First-principles data

Pm-3m YMg(110)/Fm-3m CaF2(110) by r2SCAN+rVV10 -> shortest distance across the interface 2.38 angstrom, interface dipole Δ 2.90 eV
Pnma NiGe(001) on 4H SiC(11-20) by r2SCAN+rVV10 -> shortest distance across the interface 1.99 angstrom, interface dipole Δ -0.118 eV
Fd-3m YPt2(110) on I-42d AgAlTe2(110) by r2SCAN+rVV10 -> shortest distance across the interface 2.38 angstrom, interface dipole Δ -0.178 eV
Fm-3m Pt(110)/Pbam Pb3O4(100) by r2SCAN+rVV10 -> shortest distance across the interface 2.02 angstrom, interface dipole Δ 0.307 eV
Fm-3m TiN(100)/Fm-3m PbS(100) by r2SCAN+rVV10 -> shortest distance across the interface 2.74 angstrom, interface dipole Δ -0.470 eV
Fm-3m Al(111)/R3c Ag3AsSe3(11-20) by r2SCAN+rVV10 -> shortest distance across the interface 2.53 angstrom, interface dipole Δ -0.557 eV
I-42d SiO2(101)/Fd-3m C(111) by r2SCAN+rVV10 -> shortest distance across the interface 1.41 angstrom
Pm-3m ZrIr3(100)/Fm-3m MgO(100) by r2SCAN+rVV10 -> shortest distance across the interface 2.35 angstrom, interface dipole Δ 1.97 eV
Fm-3m Cu(111)/P6_3/mmc SrCuAs(0001) by r2SCAN+rVV10 -> shortest distance across the interface 3.02 angstrom, interface dipole Δ 2.82 eV
Pca2_1 PtGeSe(100)/P4mm PbTiO3(210), lattice match 2 by r2SCAN+rVV10 -> shortest distance across the interface 1.82 angstrom, interface dipole Δ 0.748 eV
Fm-3m Cu(100)/C2/m As2Te3(001) by r2SCAN+rVV10 -> shortest distance across the interface 2.45 angstrom, interface dipole Δ 0.419 eV
P-31m Ta2N(11-2-1)/F-43m InP(110) by r2SCAN+rVV10 -> shortest distance across the interface 2.52 angstrom, interface dipole Δ -0.211 eV
P6_3/mmc PtSn(10-11)/F-43m ZnTe(100) by r2SCAN+rVV10 -> shortest distance across the interface 2.50 angstrom, interface dipole Δ 0.668 eV
Fm-3m Ag(110)/Cmc2_1 BaMgF4(010) by r2SCAN+rVV10 -> shortest distance across the interface 2.42 angstrom, interface dipole Δ 0.865 eV
Pnma CoB(210)/Cmc2_1 Bi2GeO5(100) by r2SCAN+rVV10 -> shortest distance across the interface 1.38 angstrom, interface dipole Δ 0.936 eV
Pnma ZrPtGe(001)/R-3m KYS2(0001) by r2SCAN+rVV10 -> shortest distance across the interface 2.84 angstrom, interface dipole Δ 3.58 eV
Fm-3m TiN(100)/Fd-3m ZnGa2O4(100) by r2SCAN+rVV10 -> shortest distance across the interface 1.74 angstrom
Fm-3m Ag(100) on P63/mmc CuScO2(11-20), fit 2 by r2SCAN+rVV10 -> shortest distance across the interface 2.47 angstrom, interface dipole Δ 0.911 eV
P21/m MoTe2(001) on F-43m GaSb(110) by r2SCAN+rVV10 -> shortest distance across the interface 3.69 angstrom, interface dipole Δ 0.139 eV
P-3m1 Ag2F(10-10)/I-4 ZnAl2Se4(100) by r2SCAN+rVV10 -> shortest distance across the interface 2.55 angstrom, interface dipole Δ -0.0389 eV
Fm-3m TaN(100)/P4_12_12 SiO2(001) by r2SCAN+rVV10 -> shortest distance across the interface 1.75 angstrom
Im-3m Li(110)/R-3m B(10-11) by r2SCAN+rVV10 -> shortest distance across the interface 2.09 angstrom
P6_3/mmc TaS2(0001)/P2_1/c La2SiO5(010) by r2SCAN+rVV10 -> shortest distance across the interface 1.63 angstrom, interface dipole Δ 0.815 eV
P4/mbm Hf3Ge2(100)/Pnma GeS(100), lattice match 3 by r2SCAN+rVV10 -> shortest distance across the interface 2.45 angstrom, interface dipole Δ -0.610 eV